Computed values

Crystal; Case; Functional; Remark; Result
one Li atom on free-standing monolayer 1H-NbS2 with one S vacancy in the upper face; where it lands from above; rev-vdW-DF2; the same calculation in r2SCAN+rVV10 missed its lab check; height above the sheet's mid-plane 3.03 Å
polar orthorhombic (Pca21) HfO2 with La on 6.25% of the cation sites, Sc on 6.25% of the cation sites and compensating vacancies on 3.12% of the O sites; stress-free, one quasi-random Hf28La2Sc2O62 cell; HSE06 hybrid DFT; not checked against measurements; "Hill bulk modulus 191 GPa; Hill shear modulus 98 GPa"
gas-phase dissociative ionization e⁻ + Bi(NMe2)3 → Bi(NMe2)2 + NMe2⁺ + 2 e⁻; -; r2SCAN-D4//ωB97X-D3(BJ); "not checked against measurements; a ground state's spin is unsure; the ion is taken intact, though it has a lower isomer"; thermochemical threshold energy at 0 K 10.33 eV
gaseous Ir(Me-amd)⁻; doublet, rearranged, anion of: (N,N'-dimethylacetamidinato)iridium; r2SCAN-D4//ωB97X-D3(BJ); -; electronic energy of the quartet relative to the doublet 0.08 eV